{"formula": "CsMo3S3", "sg": "P6_3/m", "case": "(0001)-oriented surface, 8.8 Å thin film", "xc": "DFT-PBEsol", "electron affinity [eV]": 4.03}
{"formula": "Au2ZnAt4", "sg": "I-42m", "xc": "PET-MAD-S 1.6 (machine-learned potential)", "remark": "without LO-TO splitting", "highest zone-center phonon [cm-1]": 153}
{"formula": "Ag4Al3", "sg": "P1", "xc": "DFT-PBEsol", "density of states within about 0.4 eV of the Fermi level [states/eV per atom]": 0.302}
{"formula": "MgHf5Ir6", "sg": "Immm", "case": "(001)-oriented surface, 19.6 Å thin film", "xc": "PET-OMat-S (machine-learned potential)", "surface energy [J/m2]": 1.78}
{"formula": "TiRhSi", "sg": "Pnma", "xc": "hybrid DFT (HSE06)", "elastic Debye temperature [K]": 533.0}
{"formula": "Sr6AgCu", "sg": "P-31c", "case": "Cd substituting for Ag (CdAg), 1 out of 4", "xc": "r2SCAN+SOC", "remark": "doubtful: it includes the strain energy of another functional's geometry", "substitution energy [eV]": 0.16}
{"formula": "Cd2SnBr6", "sg": "C2/m", "case": "neutral Sn vacancy, 36-atom cell", "xc": "HSE06+D3(BJ)", "computed gap between filled and empty levels [eV]": 1.538}
{"formula": "HfTiTe4", "sg": "P2/m", "case": "Bi substituting for Hf (BiHf), 1 out of 4", "xc": "rev-vdW-DF2", "density of states within about 0.4 eV of the Fermi level [states/eV per atom]": 0.375}